Simulation summary

Ta2NbTe6(0001) slab in No. 162 by vdW-DF3-opt2 → work function φ 4.8 eV